Computed values

crystal; space group; theory; remark; result
SrPdZn2Ga; Imm2; DFT-r2SCAN; -; resistivity–mean free path product along the worst axis 19.7 ×10⁻¹⁶ Ω m²
Rb2NaCdCl5; Cmc21; r²SCAN+rVV10; -; formation energy from the elements -1.96 eV/atom
Ni2FeSi; P4/mmm; DFT-r2SCAN; -; net magnetization 0.00 Bohr magnetons per atom
Sc4PBr5; C2/m; r²SCAN+rVV10; -; cell volume per atom 24.0 A^3/atom
MgAlF5; Immm; DFT-r2SCAN; -; "Al–F nearest-neighbor distance 1.76 Å; Mg–F nearest-neighbor distance 1.89 Å"
NiCu2Zn2; Cmmm; DFT-r2SCAN; -; "avg. Bader vol. (Ni) 11.8 Å^3; avg. Bader vol. (Cu) 13.1 Å^3; avg. Bader vol. (Zn) 11.6 Å^3"
Tl3InGa2I6; C2/m; r²SCAN+rVV10; -; "absolute value of eQV_zz/h at the gallium nucleus 1.93 MHz; highest pure quadrupole resonance frequency of gallium 1.03 MHz"
YBSe3; P21/c; r²SCAN with spin–orbit coupling; -; r²SCAN energy gap with spin-orbit interaction 1.81 eV
Ba2YGeTe5; Cmc21; r²SCAN+rVV10; -; "avg. Bader vol. (Ba) 28.6 Å^3; avg. Bader vol. (Y) 17.0 Å^3; avg. Bader vol. (Ge) 20.9 Å^3; avg. Bader vol. (Te) 45.3 Å^3"
Sr6Zn5Ga; Cmmm; DFT-r2SCAN; metallic, and in good metals electrons carry most of the heat; "K/G 1.43; P-wave velocity VP 3.58 km/s; transverse elastic wave velocity vt 2.15 km/s; average sound velocity 2.38 km/s; ΘD 230 K; κph,min 0.46 W m⁻¹ K⁻¹"
Na7Al3O8; P-1; DFT-r2SCAN; -; "K/G 1.72; P-wave velocity VP 6.69 km/s; transverse elastic wave velocity vt 3.83 km/s; average sound velocity 4.25 km/s; ΘD 543 K; κph,min 1.5 W m⁻¹ K⁻¹"
Mg3Ga4Al; Pmma; DFT-r2SCAN; -; "reflectivity at 450 nm 83 %; reflectivity at 550 nm 81 %; reflectivity at 633 nm 84 %; reflectivity at 650 nm 84 %"